Calculated properties

* silanol-terminated SiO2(101) in the α-cristobalite structure, α_OH = 4.9 OH/nm² (single silanols only), reaction O-Fe(iPr-amd)* + HCOOH → O-Fe(O2CH)* + HiPr-amd (co-reactant's ligand exchange; following O-H* + Fe(iPr-amd)2 → O-Fe(iPr-amd)* + HiPr-amd; the grafted Fe is bonded to one O and one OH of the surface; iPr-amd = N,N'-diisopropylacetamidinato), cell cross-section 1.63 nm² parallel to the surface: r2SCAN+rVV10 QTAIM (Bader) charge of the reacting Fe atom at the transition state 1.38 e, QTAIM (Bader) charge of the reacting H atom at the transition state 0.61 e
* In-Zn-O in the amorphous phase (In:Zn at. ratio 2:1), O atom (neighbours Zn at 1.90 Å (which has 4 O), Zn at 2.08 Å (4 O), In at 2.17 Å (5 O), In at 2.47 Å (5 O); 2.8 Å from the defect) at interstitial H (charge -1; as H on metal; nearest metals In at 1.9 Å, In at 2.0 Å, Zn at 2.9 Å, In at 3.1 Å and In at 3.1 Å): LAK ΔSCF on r2SCAN geometries (remark: not checked against measurements; a learned potential made the glass; usually not the lowest form at this charge; without the cell's charged background, about 0.2 eV higher per unit of positive charge) E_B(O 1s) − ⟨E_B(O 1s, defect-free film)⟩ -0.74 eV
* IrAl3 (P6_3/mmc), (0001) cleavage, Na3As-type structure, cleaved across a 1.24 Å interplanar gap, Al-terminated on both faces: r2SCAN meta-GGA (remark: not checked against measurements; r2SCAN probably overstates the clean faces' magnetism; may depend on the slab's thickness) relaxed cleavage energy (sum over both faces, 1×1 cell) 2.93 J m⁻²
* bare (110)-oriented Mo, band of the rock of CH3 bonded to three Mo (the higher in wavenumber of 2 such; one mode per cell) at the reacting site after the step OMe* → O* + CH3* (earlier: OMe is adsorbed alone), cell covering 1.1 square nanometres: r2SCAN+rVV10 (remark: not checked against measurements; the product may have lower forms) infrared intensity per cell for polarization perpendicular to the surface 0.0 km/mol
* monoclinic HfO2 (P2_1/c), indium-silicon pair (In_{Hf}–Si_{Hf}), charge 0, spin 1/2, about C1 symmetry, nucleus: Hf with 7 O at 2.05 to 2.23 Å, 3.1 Å from the atom with the most spin: HSE06 hybrid DFT (remark: a lower, rearranged state exists; the isotropic part lacks core polarization) isotropic hyperfine coupling constant of ¹⁷⁷Hf -8.89 MHz, dipolar ¹⁷⁷Hf hyperfine coupling constant T (A∥ = a_iso + 2T) -0.43 MHz
* Ga-Zn-O in the amorphous phase (Ga:Zn at. ratio 2:1), O atom (bonded to 2 Ga and 1 Zn; 2.65 Å from the defect) at an O vacancy holding one H (charge -1; as H on metal; the missing O was bonded to 3 Ga; nearest metals Ga at 1.5 Å, Ga at 1.7 Å, Ga at 2.1 Å, Zn at 3.6 Å and Ga at 3.6 Å): r2SCAN meta-GGA (remark: not checked against measurements; a learned potential made the glass; metals trap two of the electrons; without the cell's charged background, about 0.2 eV higher per unit of positive charge; with the core hole its sign may differ) initial-state contribution to the O 1s binding energy shift from the average over O atoms in the defect-free film -0.35 eV, initial-state chemical shift of the O 1s XPS binding energy from the same atom's defect-free value -0.14 eV
* Sn(CH3)3I + HI → Sn(CH3)2I2 + CH4 protolysis transition state in the gas phase, singlet pathway: ωB97X-D3(BJ) imaginary-mode wavenumber (magnitude) 1156 cm^-1, net Hirshfeld charge on the first reactant moiety 0.19 e
* amorphous Ga-Zn oxide (Ga:Zn = 1:2), Zn atom (with a share of the trapped electrons; neighbours O at 1.98, 2.12 and 2.34 Å; nearest metal Zn at 2.40 Å; 3.78 Å from the defect) at interstitial H (charge -1; as a hydroxyl; nearest metals Ga at 2.4 Å, Ga at 2.5 Å, Zn at 2.8 Å, Ga at 2.8 Å and Zn at 3.3 Å): r2SCAN ΔSCF (remark: not checked against measurements; a learned potential made the glass; it may ionize in a larger cell; metals trap two of the electrons, and in HSE06 such forms are almost never as stable as charge +1; includes a lasting rearrangement of the glass; without the cell's charged background, about 0.2 eV higher per unit of positive charge) E_B(Zn 2p) − ⟨E_B(Zn 2p, defect-free film)⟩ -0.32 eV
* O vacancy with added 2 H near the interface of La-doped HfO2/SiO2 on Si(001), interface 2, first SiO2/HfO2 contact, 0.2 Å inside a-HfO2: HSE06 hybrid DFT (remark: one site in one model; the passivant doesn't stay bonded at the defect; its depth differs with its charge) net spin magnetic moment in charge state +3 1 μB, largest Hirshfeld atomic magnetic moment, on La, in charge state +3 0.43 μB
* clean beta-phase Ga2O3(010) substrate after WCl5 adsorption, coverage 0.73 per nm², reacted: split into WCl4 (on Ga and O) and Cl (on Ga), 1 W-Cl bond opened: HSE06-D3//r2SCAN+rVV10 (remark: not checked against measurements; the surface is metastable, as it has a lower form; other products may be lower) reactive adsorption energy relative to the gas-phase molecule (negative = exothermic) -5.35 eV
* GaAs, copper-oxygen pair (Cu_{Ga}–O_{As}), charge -1, C3v symmetry, local vibrational mode: the only one, 2-fold degenerate: r2SCAN meta-GGA fractional contribution of the defect's oxygen atom to the kinetic energy of the mode 0.92, maximum kinetic energy distribution (KED) fraction among the 3 gallium atoms 2.01 Å from the defect's oxygen 0.02, squared amplitude of the normalized mass-weighted eigenvector on a Ga atom 2.01 Å from the defect O, 2nd largest of 3 such values 0.02, fraction of the mode's kinetic energy on a Ga atom 2.01 Å from the defect's O atom (3rd largest fraction among 3 such atoms) 0.02
* ZnS (F-43m), S-site O at the 30° Zn-core Shockley partial, Burgers vector 1/6⟨112⟩, line along ⟨110⟩, glide plane (111), core structure: glide set, unreconstructed, one defect per 15.2 Å of line: r2SCAN meta-GGA d_min(O–X) in bulk, X = any neighboring atom, charge state 0 2.05 Å, Lowdin charge of O, bulk defect in charge state 0 -1.24 e, relaxation volume Ω_rel in the bulk for charge state 0 -19.0 Å^3
* hydroxylated monoclinic ZrO2(-111), with 4.5 bridging OH per nm², band of the Hf-O stretch of OH bonded to Hf and Zr (mixed with the bend of OH bonded to Hf and Zr; Hf-O stretch of O bonded to Hf and two Zr; one mode per cell) at the reacting site after the step O-H* + HfCl4 → O-HfCl3* + HCl, 1.3 nm² cell: r2SCAN+rVV10 (remark: the product may have lower forms; less sure, as it couples to atoms that were held) relative weight of the specified vibration in the band 31 %
* CoSi (P2_13), unsupported 0.62-nm-thick nanosheet with (110) faces, made, 12 atomic layers, Si-terminated on both faces and cut 0.58 Å above the next Co/Si layer, with an ordered Cl adlayer of 3.7 atoms/nm² on the top face: r2SCAN meta-GGA (remark: magnetic here, unlike the bulk, perhaps spuriously; functionals differ widely on its moments) maximum magnetic moment per atomic site 1.04 μB, lowest signed atom-resolved magnetic moment (positive along the largest moment) -0.03 μB, signed sum of atomic magnetic moments in the 17-atom cell 3.57 μB
* β-Si3N4(0001) slab capped with 6.0 NH2/nm² and 6.0 NH/nm², etch step (*N)SiF3 + PF3(g) → *N(PF2) + SiF4(g) (PF3 breaking the last Si-N back bond; once the site has reacted with 2 HF), computational cell spanning 1.50 nm² in the surface plane: transition-state theory on HSE06-D3(BJ)//r2SCAN+rVV10 with a ωB97M-V cluster correction (remark: r2SCAN+rVV10 missed its lab check on barriers) log10 of the forward rate per vacant site (s⁻¹) from the gas at a reactant partial pressure of 1 Torr and 25 °C -29.0, log10 of the forward rate per vacant site (s⁻¹) from the gas at a reactant partial pressure of 1 Torr and 250 °C -16.3, log10 of the forward rate per vacant site (s⁻¹) from the gas at a reactant partial pressure of 1 Torr and 600 °C -9.4, log10(k/s⁻¹) for barrier crossing from the adsorbed state at 25 °C -23.2, log10(k/s⁻¹) for barrier crossing from the adsorbed state at 250 °C -8.6, log10(k/s⁻¹) for barrier crossing from the adsorbed state at 600 °C -0.8
* sapphire (Al2O3), calcium-silicon pair (Ca_{Al}–Si_{Al}), charge +1, spin 1/2, about C1 symmetry, nucleus: Al with 6 O at 1.85 to 1.99 Å, 1.87 Å from the atom with the most spin: HSE06 hybrid DFT (remark: the isotropic part lacks core polarization) isotropic component of the aluminum-27 hyperfine interaction -11.9 MHz, axial part b of the aluminum-27 hyperfine interaction (A∥ = A_iso + 2b) 0.76 MHz
* near-surface diffusion of atomic O into the Cu(111) slab, 5.9 oxygen adatoms per square nanometer (3 per cell), all left on the surface but the most weakly bound, which moves from its best surface site to its best buried site no deeper than 2.15 Å: rev-vdW-DF2 (remark: not checked against measurements; the saddle leads to a state with another adatom moved) overall activation energy (no ZPE) 1.16 eV
* MoS2, Mo primary knock-on atom (PKA), 2H, bonded to 6 S, 150-atom periodic cell, 0 K, lattice optimised with r2SCAN+rVV10, four-index PKA direction [0.69 0.31 -1 -0.51], 31° from the closest bond, path 1.2 Å from the S atom lying 2.1 Å ahead, E_R = 22.6 eV (single run): r2SCAN molecular dynamics number of molybdenum vacancies remaining 0.00, number of sulfur vacancies remaining 0.00, number of surviving interstitials, off-site atoms and antisites 2, like-atom replacement count 0.00, final distance of the primary recoil atom from its original lattice site 2.2 Å
* aqueous cleavage of the Si-O bond of Si(OH)3-OGe(OH)3 (a cluster model of SiGe's oxide) by HO2⁻ (keeping its O-O bond), 3 additional explicit H₂O, etchant at 1 mol L⁻¹, associative reaction path: ωB97M-V/SMD//B3LYP-D4 (remark: this method missed its lab check) ΔE_el(separated reactants → reactant complex) -97.4 kJ mol⁻¹, ΔE‡_el (separated reactants → TS1, Si-O bond formation) -72.1 kJ mol⁻¹, electronic energy of the adduct intermediate relative to the separated reactants -88.7 kJ mol⁻¹, TS2 electronic energy (Si-O bond breaks, vs. free reactants) -45.8 kJ mol⁻¹, electronic energy change from the isolated reactants to the product complex -83.8 kJ mol⁻¹
* second transition state in the aqueous oxidation of the Si-Si bond of SiH2F-SiH3 (a cluster model of silicon) by H2O2 with F⁻, 3 further explicit waters, etchant at 1 mol/L, its parts already together, multistep oxidation; at this point: Si-O forms, Si-Si breaks, O-O breaks and 2 H transfers: ωB97M-V/SMD//B3LYP-D4 Wiberg bond order (WBO) of the silicon–silicon bond to the leaving group 0.70, intrinsic atomic orbital (IAO) charge on the Si center 1.08 e, IAO charge on the leaving Si 0.27 e
* hydrogen-passivated Ge(100)-2×1 surface with one hydrogen atom on each dimer atom, etch step (*Ge)2(*GeH)GeBr + HCl(g) → (*Ge)2GeBrCl + *GeH2 (HCl breaking the Ge-Ge dimer bond), computational cell spanning 1.28 nm² in the surface plane: HSE06-D3(BJ)//r2SCAN+rVV10 (remark: r2SCAN+rVV10 missed its lab check on barriers; a lower path may exist) ΔE‡ relative to the adsorbed reactants 1.63 eV, transition-state energy relative to the separated reactants 1.34 eV, reverse activation energy 1.27 eV
* rutile TiO2, substitutional technetium impurity at the titanium site, charge +1, spin 1, about C2 symmetry, nucleus: O with 1 Tc at 1.90 Å and 2 Ti at 2.03 to 2.07 Å, 1.9 Å from the atom with the most spin, mean of 2 alike: r2SCAN on HSE06 geometries (remark: in a test radical the isotropic part was over 25% off the all-electron value) ¹⁷O isotropic hyperfine coupling constant -1.43 MHz, electron–nuclear dipolar coupling constant T for ¹⁷O (A∥ = A_iso + 2T) -6.03 MHz
* gaseous RuH(CH3O)(CH3)Cp(CO): ωB97X-D3(BJ) magnitude of the dipole moment 4.01 D
* an extra Co atom in amorphous Ta2O5, charge 0, mean over cells' lowest sites: r2SCAN meta-GGA (remark: a learned potential made the glass; charge or spin leaves the guest in some cells; an electronic state is unsure) Bader charge on the Co atom 0.75 e, total magnetization 1 μB
* the reaction BH2OC(CF3)(CHC(CF3)(O))* → BHOC(CF3)(CHC(CF3)(O))* + H* on Ir(111): RPBE//rev-vdW-DF2 (remark: a bond is so stretched that an adsorbate may be little more than its pieces; a lower, chelated state may have been missed; the path may not begin at the reactant's pose; no saddle was found on the path) activation energy along the proposed path, from the adsorbed reactant 0.00 eV
* WN (Pm-3m), substitutional bismuth impurity at the tungsten site: RPBE on r2SCAN geometries (remark: not checked against measurements) defect formation energy of dissolved Bi, chemical potentials fixed by bulk Bi and bulk W 6.21 eV
* reaction Rh(acac)(cod)* → Rh(acac)* + cod* on Rh(111) precovered with 5.7 NH per nm², 1.57 nm² cell, acac: acetylacetonate, cod: 1,5-cyclooctadiene: RPBE//rev-vdW-DF2 (remark: the clean surface's value is doubtful; only an estimate, as no saddle converged; it binds differently on the clean surface) transition-state destabilisation relative to the clean surface, both energies referenced to the gas (positive = less stable) 0.37 eV
* Si DB backed by three Si atoms near the Si(001)/HfO2 interface, 0.6 Å into the Si from interface 1, the upper (001) face of Si against HfO2, total charge 0, reaction: Si-H + HF → Si-F + H2: r2SCAN+rVV10 (remark: one path at one site in one model; not checked against measurements) E_a,fwd 1.18 eV, reverse activation energy 1.58 eV, energy of the final state relative to the initial state -0.40 eV
* wurtzite AlN (P63mc), S on N's site next to a vacancy of N, charge -1, spin 1/2, about C1 symmetry, nucleus: S with 4 Al at 2.21 to 2.33 Å, part of the defect, 3.46 Å from the atom with the most spin: r2SCAN on HSE06 geometries (remark: the isotropic part lacks core polarization) ³³S Fermi contact hyperfine coupling 5.82 MHz, anisotropic ³³S hyperfine parameter b (A∥ = a + 2b) 0.40 MHz
* amorphous Al2O3/amorphous In3GaZn2O8 heterostructure, Ga atom (bonded to 4 O at 1.81 to 1.87 Å; 3.4 Å from the defect's centre; 0.2 Å into the amorphous In3GaZn2O8 from the interface) at an O vacancy with added NH (charge +3; spin moment 1 μB; 1.0 Å into the amorphous In3GaZn2O8 from the interface) in a stack: r2SCAN ΔSCF on HSE06 geometries (remark: atoms' shifts narrowly missed their lab check; one small model of the interface; the mean of any spin-split line; includes a wider rearrangement of the stack; atoms move off their sites) Ga 2p core-level shift relative to the same atom in the defect-free structure 0.64 eV
* the reaction Co(acac)3* + O* → Co(acac)2* + CH3C(O)2CHC(CH3)O* on Co(0001), acac: acetylacetonate: RPBE//rev-vdW-DF2 (remark: the barrier may be far too high, as the path may not begin at the reactant's lowest pose; DFT didn't follow the whole path) ΔE‡ from the separately adsorbed reactants 1.24 eV
* 4H-SiC (P63mc), P on C's site next to interstitial C, on the hexagonal site of C, net spin 0 μB at charge +1 and 1 μB at charge 0: HSE06 hybrid DFT (remark: may be a broken-symmetry spin state; it has rearranged away from the named sites) donor level (+1/0) above E_v 2.12 eV, donor level (+1/0) below E_c 1.02 eV